We ran DFT-r2SCAN on SrMg$_5$Pt$_2$ (Immm) and found that its resistivity times mean free path along worst axis is 14.2 ×10⁻¹⁶ Ω m².